Computed values

Task: estimate the HSE06 result for famatinite-type InGa$_3$N$_4$.
Answer: a 4.625 Å, unit-cell parameter c 9.197 Å, density 6.416 g/cm3, mean NN distance 1.975 Å and minimum atomic pair distance r$_{min}$ 1.949 Å